compound; system; method; remark; result
α-cristobalite SiO2 (101) with silanol number αOH = 4.9 nm⁻² (single silanols); "surface O atom (bonded to H and Si, and to Hf of the adsorbate; level with the adsorbate-free surface's top heavy atom) beside the adsorbed product of the step O-Hf(NEtMe)3* + H2O2 → O-Hf(NEtMe)2(OOH)* + HNEtMe (earlier: Hf(NEtMe)4 binds at O-H and loses NEtMe as HNEtMe), adsorbate coverage of 0.61 per nm²"; r2SCAN on r2SCAN+rVV10 geometries; the product may have lower forms; "ground-state partial charge on O from Bader analysis -1.47 e; Bader charge on O in the core-hole state, including the charge of the hole -0.87 e"
otherwise clean Si(001)-2×1; "band of the Si-Si stretch of SiH2 bonded to two Si (mixed with the motion of the slab's own bonds; the lower in wavenumber of 2 such; one mode per cell) at the reacting site before the step SiH2* → Si* + H2(g) (bridging the two atoms of one dimer (Si and Si)), 2.4 nm² cell"; r2SCAN+rVV10; "not checked against measurements; this method's intensities are noisy on Si and Ge, and weak ones by twofold or more; less sure, as it couples to atoms that were held"; out-of-plane IR intensity per cell 0.0 km/mol